Computed values

Crystal; Case; Functional; Remark; Result
clean copper (111) surface; ordered monolayer of the phosphonic acid C10H6F17O3P (R-PO(OH)2 → RPO3H* + ½ H2, R = 1H,1H,2H,2H-perfluorodecyl), molecular coverage 2.6 nm⁻², 1 per periodic cell; optB88-vdW on rev-vdW-DF2 geometries; "this kind of calculation missed its lab check; such changes were mostly too negative; noisy by about 0.05 eV"; change in work function on coating -0.14 eV
4H-SiC(0001) slab whose top Si atoms each carry one OH; ordered monolayer of the aminosilane C15H33NSi (O-H* + R-SiMe2(NMe2) → O-SiMe2R* + HNMe2, R = undec-10-enyl), molecular coverage 3.05 nm⁻², 1 per periodic cell; optB88-vdW on rev-vdW-DF2 geometries; "this kind of calculation missed its lab check; on the hexagonally stacked one of this polytype's two terraces; such changes were mostly too negative; the uncoated slab has two close forms, which differ in work function; the reference surface relaxed to a lower form"; change in work function on coating (the step in the vacuum level, with no band bending) 0.01 eV
clean tungsten (110) surface; ordered monolayer of the thiol C6HF5S (R-SH → RS* + ½ H2, R = pentafluorophenyl), molecular coverage 2.83 nm⁻², 1 per periodic cell; optB88-vdW on rev-vdW-DF2 geometries; "this kind of calculation missed its lab check; such changes were mostly too negative; noisy by about 0.05 eV; a packing with broken molecules is lower, so the layer may not last"; change in work function on coating -0.06 eV
uncoated RuO2(110) substrate; ordered monolayer of the amine C8H19N (R-NH2 → RNH2*, R = octyl), molecular coverage 3.4 nm⁻², 2 per periodic cell; r²SCAN+rVV10 on rev-vdW-DF2 geometries; "this kind of calculation missed its lab check; r2SCAN+rVV10's magnetism here may be an artefact; such changes were mostly too negative; without spin, though the layer may be magnetic"; change in work function on coating -1.85 eV
alpha-phase Al2O3 with a clean exposed (0001) plane; ordered monolayer of the phosphonic acid C11H26NO3P (R-PO(OH)2 → RPO3H* + H*, R = 11-aminoundecyl, H* on a surface anion), molecular coverage 3.41 nm⁻², 2 per periodic cell; optB88-vdW on rev-vdW-DF2 geometries; "this kind of calculation missed its lab check; such changes were mostly too negative; protons moved, so the layer isn't quite the equation's product; includes a rearrangement of the surface"; change in work function on coating (the step in the vacuum level, with no band bending) -0.51 eV
uncoated hexagonal La2O3 (0001); ordered monolayer of the sulfonic acid C4H10O3S (R-SO3H → RSO3* + H*, R = butyl, H* on a surface anion), molecular coverage 2.99 nm⁻², 2 per periodic cell; rev-vdW-DF2; "this kind of calculation missed its lab check; such changes were mostly too negative; includes a rearrangement of the surface"; change in work function on coating (the step in the vacuum level, with no band bending) -1.36 eV
clean rhodium (111) surface; ordered monolayer of the thiol C6H6S (R-SH → RS* + ½ H2, R = phenyl), molecular coverage 3.22 nm⁻², 1 per periodic cell; BEEF-vdW on rev-vdW-DF2 geometries; "this kind of calculation missed its lab check; such changes were mostly too negative"; change in work function on coating -1.41 eV
hydroxylated monoclinic HfO2(-111), with 2.3 terminal OH and 2.3 bridging OH per nm²; ordered monolayer of the aminosilane C14H16F17NSi (O-H* + R-SiMe2(NMe2) → O-SiMe2R* + HNMe2, R = 1H,1H,2H,2H-perfluorodecyl), 2.29 molecules per nm², 1 per cell; r²SCAN+rVV10 on rev-vdW-DF2 geometries; "this kind of calculation missed its lab check; such changes were mostly too negative"; change in work function on coating (the step in the vacuum level, with no band bending) 0.86 eV
bare WC(0001), ending in W; ordered monolayer of the amine C4H11N (R-NH2 → RNH2*, R = butyl), molecular coverage 4.55 nm⁻², 1 per periodic cell; optB88-vdW on rev-vdW-DF2 geometries; "this kind of calculation missed its lab check; such changes were mostly too negative; noisy by about 0.05 eV"; change in work function on coating -2.78 eV
clean ruthenium (0001) surface; ordered monolayer of the phosphonic acid C6H2F5O3P (R-PO(OH)2 → RPO3H* + ½ H2, R = pentafluorophenyl), molecular coverage 2.65 nm⁻², 1 per periodic cell; rev-vdW-DF2; "this kind of calculation missed its lab check; such changes were mostly too negative"; change in work function on coating -0.76 eV
bare tetragonal SrTiO3(001), SrO-ended; ordered monolayer of the carboxylic acid C11H5F17O2 (R-COOH → RCOO* + H*, R = 1H,1H,2H,2H-perfluorodecyl, H* on a surface anion), molecular coverage 2.2 nm⁻², 2 per periodic cell; optB88-vdW on rev-vdW-DF2 geometries; "this kind of calculation missed its lab check; such changes were mostly too negative"; change in work function on coating (the step in the vacuum level, with no band bending) 1.61 eV
uncovered β-Ga2O3 (010) surface; ordered monolayer of the alcohol C4H10O (R-OH → RO* + H*, R = butyl, H* on a surface anion), molecular coverage 2.91 nm⁻², 2 per periodic cell; BEEF-vdW on rev-vdW-DF2 geometries; "this kind of calculation missed its lab check; such changes were mostly too negative"; change in work function on coating (the step in the vacuum level, with no band bending) -1.38 eV
clean gold (111) surface; ordered monolayer of the phosphonic acid C12H11O3P (R-PO(OH)2 → RPO3H* + ½ H2, R = biphenyl-4-yl), molecular coverage 3.43 nm⁻², 1 per periodic cell; BEEF-vdW on rev-vdW-DF2 geometries; "this kind of calculation missed its lab check; such changes were mostly too negative; without the herringbone reconstruction"; change in work function on coating -0.64 eV
clean aluminum (111) surface; ordered monolayer of the sulfonic acid C6H6O3S (R-SO3H → RSO3* + ½ H2, R = phenyl), molecular coverage 3.63 nm⁻², 1 per periodic cell; r²SCAN+rVV10 on rev-vdW-DF2 geometries; "this kind of calculation missed its lab check; such changes were mostly too negative; a thicker slab binds a little more weakly"; change in work function on coating -1.58 eV
bare NiAl(110); ordered monolayer of the thiol C12H26S (R-SH → RS* + ½ H2, R = dodecyl), 3.46 molecules per nm², 2 per cell; rev-vdW-DF2; "this kind of calculation missed its lab check; such changes were mostly too negative"; change in work function on coating -1.07 eV
clean silver (111) surface; ordered monolayer of the carboxylic acid C7HF5O2 (R-COOH → RCOO* + ½ H2, R = pentafluorophenyl), molecular coverage 3.47 nm⁻², 2 per periodic cell; BEEF-vdW on rev-vdW-DF2 geometries; "this kind of calculation missed its lab check; such changes were mostly too negative"; change in work function on coating 1.31 eV